With r²SCAN, we obtain for one bromine atom introduced into the amorphous WN structure (in one cell, at the most stable site, with nearby atoms W 2.55, W 2.73, N 2.79, N 2.81, W 2.84, N 2.88 Å away) (remark: a most stable site has a host atom moved to another place, and a lower one may have been missed; a learned potential made the glass) a net Bader charge of the bromine atom of -0.47 e, an approximate V̄_Br per atom of 31.7 Å^3 and a maximum host-atom displacement (W atom) of 1.87 angstrom. With a mean-field microkinetic model on r²SCAN+rVV10//rev-vdW-DF2 (worse than guessing on published processes), we obtain for thermal Ru ALD on Ru(10-11) using sequential pulses of Ru(acac)2(CO)2, O3 and H2 (doses: 10 Pa for 2 s then 100 Pa for 10 s then 100 Pa for 10 s, with 5 s purges, acac: acetylacetonate) (remark: this model missed its lab check; the precursor already loosens a ligand as it lands; the model has no sink for the precursor's carbon, so any that stays limits growth; saturation is unsure, as dense layers rebuild the surface; self-limited growth) a net Ru GPC at 100 °C of 1.2 atoms/nm², a net Ru GPC at 200 °C of 1.7 atoms/nm², a net Ru GPC at 300 °C of 2.1 atoms/nm² and a net Ru GPC at 400 °C of 2.5 atoms/nm².